{"formula": "Ti2Pt2Cu2InAl", "sg": "No. 115", "case": "neutral vacant Cu site, supercell of 32 atoms", "xc": "DFT (r2SCAN)", "mean outward shift of the defect site's first shell of neighbours [Å]": -0.026, "largest shift of a host atom [Å]": 0.090}
{"formula": "CaLa2Cu4Si4", "sg": "No. 71", "case": "neutral vacant La site, relative to the pure elements, supercell of 33 atoms", "xc": "PET-OMAD-S (machine-learned potential)", "defect formation energy [eV]": 4.10}
{"formula": "InBi3Te4", "sg": "No. 139", "case": "neutral vacant In site, relative to the pure elements, supercell of 40 atoms", "xc": "DFT (LDA)", "remark": "doubtful: it includes the strain energy of another functional's geometry", "defect formation energy [eV]": 0.48}
{"formula": "wolframite InTaO4", "sg": "P2/c", "case": "Cu substituting for Ta, 1 in 4", "xc": "r2SCAN+rVV10", "substitution energy [eV]": 12.69}